First-principles data

SiC (P6$_3$mc, No. 186), Mo on Si's site at the Si core of the Frank partial of vacancy type, 4H polytype, b = 1/4[0001], ξ along ⟨11-20⟩, faulted (0001) plane, lowest-energy core among those searched, 12.3 Å line length per defect
functional: dielectric-dependent r²SCAN hybrid on r²SCAN geometries
remark: the same calculation in r2SCAN missed its lab check in Si
E$_b$ to the dislocation (q = 0, E$_b$ > 0 attractive): 1.43 eV